Calculated properties

Formula & Space group & Case & Functional & Remark & Result \\
\hline
O2Sr & Cmcm, No. 63 & under uniaxial strain of +2.25% in the [001] direction & DFT (r2SCAN) & - & elastic strain energy 3.934 meV atom⁻¹; uniaxial stress (tension positive) 3.120 GPa \\
SSc2Se3Y2 & Pm, No. 6 & (001) plane strained biaxially by -3%, remaining dimensions unchanged & PET-OMat-S (machine-learned potential) & - & elastic strain energy 23.06 meV atom⁻¹; average of the two in-plane principal stresses (tension taken as positive) -6.004 GPa \\
Ti6O & P-31m & +1% uniaxial strain along [11-20] & GFN1-xTB (tight binding) & - & elastic strain energy 0.968 meV atom⁻¹; uniaxial stress (tension positive) 1.559 GPa \\
CaO3Sn & Cmcm, No. 63 & under uniaxial strain of +1% in the [100] direction & PET-OMat-S+D3(BJ) (machine-learned potential) & - & elastic strain energy 1.176 meV atom⁻¹; uniaxial stress (tension positive) 3.030 GPa \\
CaO8TeZr2 & Cmmm, No. 65 & -1.5% (001) biaxial strain & SevenNet-l3i5+D3(BJ) (machine-learned potential) & - & elastic strain energy 5.317 meV atom⁻¹; average of the two in-plane principal stresses (tension taken as positive) -4.385 GPa \\
Sc2Se2Te & Immm, No. 71 & +0.5% (100) biaxial strain & PET-OMat-S (machine-learned potential) & - & elastic strain energy 0.426 meV atom⁻¹; average of the two in-plane principal stresses (tension taken as positive) 0.504 GPa \\
BGaP2 & R3m, No. 160 & (10-10) plane strained biaxially by +1.5%, remaining dimensions unchanged & DFT (LDA) & - & elastic strain energy 6.285 meV atom⁻¹; average of the two in-plane principal stresses (tension taken as positive) 4.332 GPa \\
PtN2O2 & R-3m & +4.5% biaxial strain in the (0001) plane, other dimensions held & DFT (LDA) & doubtful: it relaxed to a cell whose proportions differ from the given one's by over 8% & elastic strain energy 43.75 meV atom⁻¹; average of the two in-plane principal stresses (tension taken as positive) 11.51 GPa \\